Mo thermal ALD on Mo(110) with MoO₂Cl₂ as the precursor and NH₃ as the co-reactant, doses: 10 Pa for 2 s then 100 Pa for 10 s, with 5 s purges by a mean-field microkinetic model on optB88-vdW//rev-vdW-DF2 (worse than guessing on published processes) (remark: this model missed its lab check; saturation is unsure, as dense layers rebuild the surface; no growth of Mo, with solid MoN favoured; that may be false, as this functional puts deposition too far uphill; not yet steady) -> net growth per cycle of molybdenum at a deposition temperature of 100 °C 0.00 atoms/nm²